{"compound": "(110)-oriented molybdenum diarsenide surface", "space_group": "C2/m, monoclinic", "system": "film thickness 6.1 Å", "method": "r2SCAN+SOC", "remark": "doubtful: it includes the strain energy of another functional's geometry", "surface energy [J/m^2]": 1.13}
{"compound": "(110)-oriented CdZn2S3 surface", "space_group": "Cmc2_1, orthorhombic", "system": "film thickness 5.8 Å", "method": "DFT (PBEsol)", "surface energy [J/m^2]": 0.49}